Computed values

bare RuO2(110) versus amorphous HfO2 with 6.7 OH per nm², initial uptake of tetrakis(dimethylamido)hafnium with no inhibitor, precursor at 10 Pa | transition-state theory on optB88-vdW//r2SCAN+rVV10 (no better than guessing on published processes) (remark: r2SCAN+rVV10 missed its lab check on sticking probabilities; first steps on ideal surfaces, not a film's selectivity; one patch of a glass that a learned potential made; this approach missed its lab check on selectivity; uptake on RuO2(110) may be too high) | decimal log of the ratio of uptake rates on RuO2(110) and on HfO2 at 150 °C 0.0 | decimal log of the ratio of uptake rates on RuO2(110) and on HfO2 at 250 °C 0.0 | decimal log of the ratio of uptake rates on RuO2(110) and on HfO2 at 350 °C 0.0